Calculated properties

Formula  Symmetry  System  Theory  Remark  Theoretical bandgap [eV]  experiment
Ag3K2RbC6  C2/m  -  HSE12  -  3.85  -
Co2LiIO6  R3  -  HSE06  doubtful: two programs disagree under PBEsol  2.00  -
Sb4Te3  R-3m  -2.25% biaxial strain in the (0001) plane, other dimensions held  r²SCAN+D3(BJ)  -  0.00  -
Au2SrBaS2F2  P4mm  -  DD-r²SCANH  -  1.61  -
Zn4CdMgO6  P3  ε_biax = -3% in the (0001) plane  evGW@r²SCAN  -  3.21  -
La6Co2Mn  P-31m  -  HISS  -  0.00  -
GaSc5N6  C2/m  -  HSE06  -  1.49  -
Co6Mo7  R-3m  uniaxial strain ε = +4.5% along [1-100]  HSE06  -  0.00  -
K2CuAuCl6  I4/mmm  -  TASK  doubtful: the result may owe much to the strain of another method's geometry  0.54  -
Bi6OsO12  R-3  -  GGA-PBEsol  -  0.00  -
TiNb2GeC4  P3m1  keeping the Nb2TiSiC4 lattice  HSEsol+SOC  -  0.00  -
FeSeO4  Cmcm  -  HISS  not the ground state; doubtful: it relaxed to a cell whose proportions differ from the given one's by over 8%  0.74  -
Zr3TiSe8  P-43m  -  HSE12  -  1.32  -
RuPd3Ge4  Pm  +2% biaxial strain in the (001) plane  LDA  -  0.00  -
Ir2Pd3RuSi3  Cm  -  HSE06  -  0.00  -
moganite (SiO2)  -  -  HSE06  -  7.79  SiO2 (phase not stated): band gap = 9.0 eV (300 K)
In2Te  Fmm2  +3.6% shear deformation between [100] and [010]  GGA-PBEsol  -  0.00  -
BiSnCsBr6  P-31c  -  r²SCANh  -  3.39  -
NiPdF6  R-3  uudd state  HSE06  -  2.86  -
Ti3SiB  Cmcm  -  HSE06  -  0.00  -
AlRu3Ni4  Pmmm  ε_biax = +1.5% in the (001) plane  WC  -  0.00  -
TiGe  P213  -  rMS-RPBEl  -  0.00  -
ZnMgCd6S6Se2  Fmm2  +3.6% (010) biaxial strain, out-of-plane dimension fixed  M06-SX  -  1.87  -
TiBr2Cl  Amm2  -  HSE06+D3  -  1.70  -